Calculated properties

r²SCAN run on ZnSe, Fe at an interstitial site (Fe_i), +1 charge state with 3 unpaired e⁻ finished: minimum principal value of the onsite force-constant tensor Φii of the iron atom = 2.6 eV/Å², intermediate principal on-site spring constant k_mid of iron = 2.6 eV/Å², on-site force constant of Fe along the stiffest direction = 3.8 eV/Å²